First-principles data

intermetallic Sc₃In (space group Pm-3m), (111)-oriented surface, Sc₃In termination above Sc₃In
functional: DFT (r2SCAN)
vertical relaxation of surface scandium (negative towards the centre of the slab): -0.03 Å
vertical relaxation of surface indium (negative towards the centre of the slab): -0.05 Å

Y₁₀Sn₃Sb₃ (yttrium tin antimonide) (space group P-62m), (10-10)-oriented surface, SnSb termination above 2 Y
functional: DFT (r2SCAN)
work function Φ: 3.97 eV

Ba₆IrO₂ (barium iridium oxide) (space group C2/m)
functional: r2SCAN+rVV10
exfoliation energy of the unrelaxed monolayer: 29.9 meV/Å²
interlayer spacing in the crystal: 6.59 Å
distance of closest approach between atoms of different layers: 4.62 Å

Zn3(BO3)2 (space group P-1), (100) surface, ending in half a plane of Zn2O4 over Zn
functional: DFT (r2SCAN)
γ_surf: 0.89 J m-2